HSE06 run on cubic GaP, W_{Ga} center, charge +1, spin 1, about Td symmetry, nucleus: W with 4 P at 2.36 Å, part of the defect and with the most spin (remark: transition-metal guests' couplings missed their lab check; much of the isotropic part may be the PAW potential's error; the PAW potential made test molecules' isotropic parts too large; the orbital term is left out, and may be large; the isotropic part lacks core polarization; in a test radical the isotropic part was over 25% off the all-electron value) finished: ¹⁸³W A-tensor principal component with the smallest absolute value = -55.5 MHz, intermediate-magnitude principal value of A(¹⁸³W) = -55.5 MHz, tungsten-183 hyperfine interaction tensor eigenvalue of greatest magnitude = -55.5 MHz